{"formula": "hexagonal VCoGe", "sg": "P6_3/mmc", "case": "-2.4% equibiaxial strain in (0001), other strain components zero", "xc": "PET-OMAD-S (machine-learned potential)", "strain energy [meV/atom]": 24.54, "mean in-plane stress σ_∥ (positive = tensile) [GPa]": -14.35}
{"formula": "rhombohedral NiRhF6", "sg": "R-3", "case": "(0001) in-plane biaxial strain of +2.4%", "xc": "PBEsol", "total magnetic moment per atom [Bohr magnetons per atom]": 0.37}